Calculated properties

We ran r²SCAN+U on monoclinic nickel oxalate (NiC2O4) (P21/c) and found that its thermal-conductivity-weighted median phonon mean free path Λ_50 at 300 K (Boltzmann transport, r2SCAN with Hubbard U) is 22.1 nm and its Γ_4ph/Γ_total of heat-carrying phonons at 300 K (r2SCAN+U, BTE) is 11.0 %.
When monoclinic BaO6W2 (C2/m) is calculated with r²SCAN+U, the thermal-conductivity-weighted median phonon mean free path Λ_50 at 300 K (Boltzmann transport, r2SCAN with Hubbard U) is 12.7 nm and the Γ_4ph/Γ_total of heat-carrying phonons at 300 K (r2SCAN+U, BTE) is 7.7 %.
When tetragonal Bi2NiO6 (P42/mnm) is calculated with r²SCAN+U, the thermal-conductivity-weighted median phonon mean free path Λ_50 at 300 K (Boltzmann transport, r2SCAN with Hubbard U) is 52.6 nm, the Γ_4ph/Γ_total of heat-carrying phonons at 300 K (r2SCAN+U, BTE) is 7.2 % and the r2SCAN+U lattice thermal conductivity at 300 K for a grain size of 50 nm, normalized to the bulk value is 49.8 %.
When brannerite-type manganese metavanadate (C2/m) is calculated with r²SCAN+U, the thermal-conductivity-weighted median phonon mean free path Λ_50 at 300 K (Boltzmann transport, r2SCAN with Hubbard U) is 4.3 nm, the Γ_4ph/Γ_total of heat-carrying phonons at 300 K (r2SCAN+U, BTE) is 9.6 % and the enhancement of lattice thermal conductivity by isotopic purification at 300 K (r2SCAN+U) is 0.1 %.
When triclinic Ca2CuO8P2 (P-1) is calculated with r²SCAN+U, the thermal-conductivity-weighted median phonon mean free path Λ_50 at 300 K (Boltzmann transport, r2SCAN with Hubbard U) is 2.8 nm and the Γ_4ph/Γ_total of heat-carrying phonons at 300 K (r2SCAN+U, BTE) is 26.0 %.
We ran r²SCAN+U on MnSc2O4 (Fd-3m) and found that its thermal-conductivity-weighted median phonon mean free path Λ_50 at 300 K (Boltzmann transport, r2SCAN with Hubbard U) is 103.2 nm and its Γ_4ph/Γ_total of heat-carrying phonons at 300 K (r2SCAN+U, BTE) is 4.0 %.
We ran r²SCAN+U on tetragonal Ni34O40Tc3 (I4/mmm) and found that its thermal-conductivity-weighted median phonon mean free path Λ_50 at 300 K (Boltzmann transport, r2SCAN with Hubbard U) is 176.2 nm and its Γ_4ph/Γ_total of heat-carrying phonons at 300 K (r2SCAN+U, BTE) is 4.8 %.
We ran r²SCAN+U on orthorhombic CrVO4 (Cmcm) and found that its thermal-conductivity-weighted median phonon mean free path Λ_50 at 300 K (Boltzmann transport, r2SCAN with Hubbard U) is 76.6 nm and its Γ_4ph/Γ_total of heat-carrying phonons at 300 K (r2SCAN+U, BTE) is 3.1 %.
We ran r²SCAN+U on murdochite-type MnNi6O8 and found that its thermal-conductivity-weighted median phonon mean free path Λ_50 at 300 K (Boltzmann transport, r2SCAN with Hubbard U) is 121.8 nm and its 4ph share of the scattering rate of heat-carrying phonons (r2SCAN+U, 300 K) is 4.63 %.
When BaCu2O3 (Cmmm) is calculated with r²SCAN+U, the thermal-conductivity-weighted median phonon mean free path Λ_50 at 300 K (Boltzmann transport, r2SCAN with Hubbard U) is 20.7 nm and the Γ_4ph/Γ_total of heat-carrying phonons at 300 K (r2SCAN+U, BTE) is 7.1 %.
When Ba4FeTaO8 (Cmmm) is calculated with r²SCAN+U, the thermal-conductivity-weighted median phonon mean free path Λ_50 at 300 K (Boltzmann transport, r2SCAN with Hubbard U) is 41.3 nm and the Γ_4ph/Γ_total of heat-carrying phonons at 300 K (r2SCAN+U, BTE) is 7.0 %.
We ran r²SCAN+U on monoclinic CuMnO2 (C2/m) and found that its thermal-conductivity-weighted median phonon mean free path Λ_50 at 300 K (Boltzmann transport, r2SCAN with Hubbard U) is 70.4 nm and its Γ_4ph/Γ_total of heat-carrying phonons at 300 K (r2SCAN+U, BTE) is 14.4 %.
When trigonal O9Ti2V4 (P-3c1) is calculated with r²SCAN+U, the thermal-conductivity-weighted median phonon mean free path Λ_50 at 300 K (Boltzmann transport, r2SCAN with Hubbard U) is 69.7 nm, the Γ_4ph/Γ_total of heat-carrying phonons at 300 K (r2SCAN+U, BTE) is 3.0 % and the enhancement of lattice thermal conductivity by isotopic purification at 300 K (r2SCAN+U) is 1.26 %.
When orthorhombic O4Ti2V (Fdd2) is calculated with r²SCAN+U, the thermal-conductivity-weighted median phonon mean free path Λ_50 at 300 K (Boltzmann transport, r2SCAN with Hubbard U) is 40.4 nm and the Γ_4ph/Γ_total of heat-carrying phonons at 300 K (r2SCAN+U, BTE) is 2.8 %.
We ran r²SCAN+U on MnSiO3 (P21/c) and found that its thermal-conductivity-weighted median phonon mean free path Λ_50 at 300 K (Boltzmann transport, r2SCAN with Hubbard U) is 17.5 nm and its Γ_4ph/Γ_total of heat-carrying phonons at 300 K (r2SCAN+U, BTE) is 11.1 %.
We ran r²SCAN+U on triclinic Cu4Mo5O17 (P-1) and found that its thermal-conductivity-weighted median phonon mean free path Λ_50 at 300 K (Boltzmann transport, r2SCAN with Hubbard U) is 25.4 nm and its Γ_4ph/Γ_total of heat-carrying phonons at 300 K (r2SCAN+U, BTE) is 14.0 %.